Computed values

[mBEEF] Ga₃Ag₃Ca (P2₁/m, monoclinic), (010) facet, 10.9 Å film: DOS near E_F (about ±0.2 eV) = 0.401 states/eV per atom
[WC] CuAu (Pm3̄m, cubic), (110) facet, 4.3 Å film (remark: doubtful): DOS near E_F (about ±0.2 eV) = 0.377 states/eV per atom
[DFT-PBEsol] Ni₃Nb, thin (0001)-oriented layer, about 13 Å thick, with V for the outermost Nb: DOS near E_F (about ±0.2 eV) = 0.743 states/eV per atom, spin polarisation of the electronic states near the Fermi level = 36.53 %, largest on-site spin moment = 0.768 μ_B
[mBEEF] TaGeSb (P4/nmm, tetragonal): DOS near E_F (about ±0.2 eV) = 0.296 states/eV per atom
[r2SCAN+SOC] RuNbTa₂ (Fm3̄m, cubic), (110) facet, 6.8 Å film: DOS near E_F (about ±0.2 eV) = 0.976 states/eV per atom
[hybrid DFT (HSE06)] HfCoPt2 (I4/mmm), (100) surface, 7.8 Å film: DOS near E_F (about ±0.2 eV) = 0.359 states/eV per atom, spin polarisation of the electronic states near the Fermi level = -26.49 %, largest on-site spin moment = 2.064 μ_B
[WC] Ca₂Sr₅ (C2/c, monoclinic), (001) facet, 5.3 Å film: DOS near E_F (about ±0.2 eV) = 0.720 states/eV per atom
[DFT (r2SCAN)] Co₄WTi₅ (P4/mmm, tetragonal), (110) facet, 4.3 Å film (remark: doubtful): DOS near E_F (about ±0.2 eV) = 0.910 states/eV per atom